Calculated properties

Crystal	Case	Functional	Remark	Result
sphalerite-type cadmium(II) telluride	substitutional Cl on the Te site (ClTe), μ<sub>i</sub> = μ<sub>i</sub>(pure element) for every species	hybrid DFT (HSE06)	not checked against measurements	defect formation energy E^f for a mid-gap Fermi level -0.48 eV; lowest-formation-energy charge state at midgap 1 e; formation energy E<sub>f</sub> of the defect with charge +1 for a Fermi level at the top of the valence band -1.27 eV
zinc-blende ZnS	substitutional Sc on the Zn site (ScZn), most favourable atomic arrangement for each defect charge	DFT (r2SCAN)	not checked against measurements	relaxation volume (charge state +1, electron reservoir at the VBM) 13.4 Å³; relaxation volume in charge state +1 with the Fermi level at the conduction band minimum 22.8 Å³; strain derivative of the defect formation energy, dE_f/dε, for biaxial tension in the (001) plane, q = +1, E<sub>F</sub> at the VBM -53 meV/%; ∂E<sub>form</sub>/∂ε for [110] uniaxial loading with free lateral relaxation, tensile strain positive, charge +1, Fermi energy at the VBM -27 meV/%